| Compound | Symmetry | Functional | Remark | Formation energy [eV/atom] | lab value |
|---|---|---|---|---|---|
| Na2CsNbO4 | I-42m | MACE-MPA-0 (machine-learned potential) | - | -2.3 | - |
| HfZr3P4 | Pm-3m | r2SCAN-L | - | -1.4 | - |
| monoclinic Hf2ZrTi3N6 | C2/m | SCAN+rVV10 | - | -2.0 | - |
| hexagonal SrPdAg4 | P-6m2 | SCAN+rVV10 | - | -0.3 | - |
| tetragonal TiRh2Ga | P4/mmm | HSE06 | doubtful: it includes the strain energy of another functional's geometry | -1.0 | - |
| NaScAg2Cl6 | R3 | r2SCAN+D3(BJ)-ATM | doubtful: it includes the strain energy of another functional's geometry | -1.7 | - |
| cubic sodium hexafluorotantalate | Fm-3m | PET-MAD-S 1.6 (machine-learned potential) | - | -3.5 | - |
| SrSnO2 | Pmmn | HSE06 | - | -2.0 | - |
| monoclinic B2Al2PAs3 | Cm | LDA | doubtful: it includes the strain energy of another functional's geometry | -0.1 | - |
| Cu4HgO5 | I4/m | r²SCAN | - | -0.4 | - |
| monoclinic Ti2HgBr4 | C2/m | rVV10 | doubtful: it includes the strain energy of another functional's geometry | -1.1 | - |
| Ta2MnVPt4 | Cmmm | SevenNet-l3i5 (machine-learned potential) | - | -0.6 | - |
| orthorhombic CsNa4Cl5 | Immm | PET-OMat-S (machine-learned potential) | - | -1.9 | - |
| TiNb2C2 | Immm | HSE06 | - | -0.8 | - |
| trigonal Sc2O2Se | P-3m1 | rSCAN | doubtful: it includes the strain energy of another functional's geometry | -3.2 | - |
| CsNCO | R3m | LDA | - | -1.1 | - |
| monoclinic KNaIn2I4 | P2/m | PBEsol | - | -1.0 | - |
| triclinic diphosphorus trisulfide | P-1 | LDA | doubtful: it includes the strain energy of another functional's geometry | -0.2 | P2S3 (phase not stated): formation enthalpy -19.2 kcal/mol (298 K) |
| cubic Ge3P4 | Fd-3m | MACE-MPA-0 (machine-learned potential) | - | 0.2 | - |
| tetragonal Sc3HfZn4 | P4/mmm | PBEsol | - | -0.3 | - |
| monoclinic Y3LuCo4 | Cm | SevenNet-l3i5 (machine-learned potential) | - | -0.3 | - |
| YRhNiB2C | I-4m2 | PBEsol | - | -0.6 | - |
| Hg6S5Se | R3m | LDA | doubtful: it includes the strain energy of another functional's geometry | -0.2 | - |
| Hf2Sn | I4/mcm | HSE06 | - | -0.4 | - |
| tetragonal BeZnPb2As4 | I-4 | HSE06 | - | -0.1 | - |
| orthorhombic Na2PdO2 | Cmc21 | HSE06 | - | -1.1 | - |
| orthorhombic Sn3PtO8 | Immm | PBEsol | - | -1.5 | - |
| cubic MgHfRuCu | F-43m | LDA | - | -0.2 | - |
| Sr2CaAg3 | P4/mmm | LDA | doubtful: it includes the strain energy of another functional's geometry | -0.2 | - |
| Au4TeSe5 | I4/m | WC | doubtful: it includes the strain energy of another functional's geometry | 0.0 | - |
| tetragonal cadmium silicon diphosphide | I-42d | LDA | - | -0.2 | formation enthalpy -108.8 kJ/mol |
| monoclinic Cu2CdIn2Se3S2 | Cm | vdW-DF2 | - | -0.5 | - |